First-principles data

| crystal | symmetry | system | functional | machine learning force field (MLFF) energy of nondissociative NH$_3$ adsorption at MLFF-relaxed geometries [eV] |
|---|---|---|---|---|
| Li$_4$SrO | P4/nmm, no. 129 | (110)-oriented surface | PET-MAD | -0.57 |
| LaCo$_2$AsN | Cmcm, no. 63 | (112)-oriented surface | PET-MAD | -0.94 |
| Sr$_4$ON | P2/m, no. 10 | (111)-oriented surface | PET-MAD | -0.65 |
| Ca$_5$As$_3$ | P6$_3$/mcm, no. 193 | (10$\bar{1}$2)-oriented surface | PET-MAD | -0.96 |
| Y$_4$ON | P2$_1$/m, no. 11 | (001)-oriented surface | PET-MAD | -1.02 |
| Ba$_4$ZnO | Cmcm, no. 63 | (310)-oriented surface | PET-MAD | -0.60 |